Calculated properties

| Formula | Symmetry | Method | Largest sphere-integrated Mn moment magnitude [Bohr magnetons] |
|---|---|---|---|
| monoclinic Li3Mn4O8 | C2/m, no. 12 | hybrid DFT (HSE06) | 3.32 |